First-principles data

According to HSE06 on r2SCAN geometries, As-site Te at the 30° Ga-core Shockley partial in GaAs in F-43m (Burgers vector 1/6⟨112⟩, line along ⟨110⟩, glide plane (111), core structure: glide set, with its core atoms paired along the line, one defect per 16.0 Å of line) (remark: the same calculation in r2SCAN missed its lab check in Si; includes the potential of a charged line, which depends on the cell) has an E_b to the dislocation (E_b > 0 attractive), E_F − E_VBM = 0.42 eV of 0.42 eV and an E_b to the dislocation (E_b > 0 attractive), E_F − E_VBM = 1.27 eV of 0.42 eV.

According to ωB97X-D3(BJ), gaseous Si(SiMe3)F2 (name: difluoro(trimethylsilyl)silicon) has a ZPE correction of 3.208 eV.